AuBrCl [P2_1/m]; vdW-DF3-opt2; volume 27 A^3/atom
Al2AsGaInSb3 [Cm]; DFT-PBEsol; volume 29 A^3/atom
AlGa3GeSb2Te [Cm]; MACE-MPA-0 (machine-learned potential); volume 29 A^3/atom
Cl4MoOTl [C2], -1.5% (100) biaxial strain; vdW-DF-C09; volume 22 A^3/atom